DFT results

glassy Ge$_{40}$Se$_{12}$S$_{48}$ / r2SCAN with HSE06's shift (remark: a learned potential made the glass; this method failed a lab check: Tauc gap, between like materials) / theoretical Tauc gap: 1.61 eV
glassy (SiO$_{2}$)$_{0.824}$(Li$_{2}$O)$_{0.176}$ / r2SCAN with HSE06's shift (remark: a learned potential made the glass) / theoretical Tauc gap: 7.01 eV / refractive index at 633 nm: 1.507
amorphous Ge25Si11Se64 / r2SCAN with HSE06's shift (remark: a learned potential made the glass; this method failed a lab check: Tauc gap, between like materials) / theoretical Tauc gap: 1.57 eV
amorphous As5Se51S44 / r2SCAN with HSE06's shift (remark: a learned potential made the glass) / refractive index at 1550 nm: 2.436